compound  symmetry  system  method  remark  result  lab value
ZrTi3N4  Cmmm  compare: mixture  BEEF-vdW  -  formation energy in BEEF-vdW -1.604 eV per atom; spread of the formation energy over BEEF-vdW's ensemble 0.231 eV per atom; spread of the energy above the mixture of its competing phases 7 meV per atom; share of the ensemble in which it lies below the mixture of its competing phases 0.00 %  -
ZrVN  P4/nmm  compare: mixture  BEEF-vdW  -  formation energy in BEEF-vdW -1.150 eV per atom; spread of the formation energy over BEEF-vdW's ensemble 0.158 eV per atom; spread of the energy above the mixture of its competing phases 17 meV per atom; share of the ensemble in which it lies below the mixture of its competing phases 98 %  -
Ni2La3B2N3  I4/mmm  compare: mixture  BEEF-vdW  -  formation energy in BEEF-vdW -1.006 eV per atom; spread of the formation energy over BEEF-vdW's ensemble 0.135 eV per atom; spread of the energy above the mixture of its competing phases 14 meV per atom; share of the ensemble in which it lies below the mixture of its competing phases 26 %  -
brannerite-type MgV2O6  C2/m  compare: structure  BEEF-vdW  relaxed again to a c axis 25% longer than its try's  formation energy in BEEF-vdW -2.500 eV per atom; spread of the formation energy over BEEF-vdW's ensemble 0.241 eV per atom; spread of the energy above the lower structure in its try's report 8 meV per atom; share of the ensemble in which it lies below the lower structure in its try's report 2 %  formation enthalpy -2.5431 eV/atom (298 K)
Zr2AlN  P63/mmc  compare: mixture  BEEF-vdW  -  formation energy in BEEF-vdW -1.056 eV per atom; spread of the formation energy over BEEF-vdW's ensemble 0.131 eV per atom; spread of the energy above the mixture of its competing phases 32 meV per atom; share of the ensemble in which it lies below the mixture of its competing phases 11 %  -
ZrMoAl intermetallic  Amm2  compare: mixture  BEEF-vdW  -  formation energy in BEEF-vdW -0.345 eV per atom; spread of the formation energy over BEEF-vdW's ensemble 0.020 eV per atom; spread of the energy above the mixture of its competing phases 16 meV per atom; share of the ensemble in which it lies below the mixture of its competing phases 16 %  -
La2NiSb2 (lanthanum nickel antimonide)  P6_3/mmc  compare: mixture  BEEF-vdW  -  formation energy in BEEF-vdW -1.014 eV per atom; spread of the formation energy over BEEF-vdW's ensemble 0.157 eV per atom; spread of the energy above the mixture of its competing phases 52 meV per atom; share of the ensemble in which it lies below the mixture of its competing phases 56 %  -
Bi5Ir2O12 (bismuth iridium oxide)  C2/m  compare: mixture  BEEF-vdW  -  formation energy in BEEF-vdW -1.059 eV per atom; spread of the formation energy over BEEF-vdW's ensemble 0.220 eV per atom; spread of the energy above the mixture of its competing phases 11 meV per atom; share of the ensemble in which it lies below the mixture of its competing phases 3 %  -